First-principles data

- SrMn2F6 in C2/m, (010) surface, 4.1 Å film: HSEsol (remark: not the ground state) net magnetic moment 1.11 μB per atom
- CuIn2PSe2 in I-4m2, no. 119, zinc atom occupying a copper lattice site, on 1 of 5 sublattice sites: HSE06 calculated widest gap near the Fermi level 0.755 eV, calculated gap between filled and empty levels 0.000 eV
- HgZnSeTe in Pmn2_1, no. 31: optPBE-vdW calculated band gap 0.00 eV
- TiMo2 in Fd-3m, no. 227, manganese atom occupying a molybdenum lattice site, on 1 of 16 sublattice sites: MACE-MPA-0 (machine-learned potential) substitution energy -0.38 eV
- ZrPdSi in Pnma, no. 62, hafnium atom occupying a zirconium lattice site, on 1 of 8 sublattice sites: r2SCAN+D3(BJ)-ATM calculated gap between filled and empty levels 0.000 eV
- Zr2AuC in Cmcm, no. 63, (100) slab, thickness t = 4.9 Å: AM05 work function 3.14 eV
- GeSi2C2Sn in Pmm2, no. 25, nitrogen atom occupying a carbon lattice site (next to 4 Si), on 1 of 8 sublattice sites: HSE06 (remark: doubtful: it includes the strain energy of another functional's geometry) substitution energy -0.29 eV
- Rb2ZrCl2I4 in C2/m, no. 12, (001) slab, thickness t = 6.4 Å: r2SCAN+rVV10 electron affinity 3.82 eV